Calculated properties

Crystal  Case  Functional  Remark  E(neutral) − E(anion) with both at the neutral equilibrium geometry [eV]  Adiabatic electron affinity for forming the anion as weakly bound fragments [eV]
gaseous CuCp(OH2)  name: aqua(cyclopentadienyl)copper  CCSD(T)//ωB97X-D3(BJ)  not checked against measurements; this method's vertical and adiabatic electronic energies are in an impossible order, so at least one is poor  0.28  0.20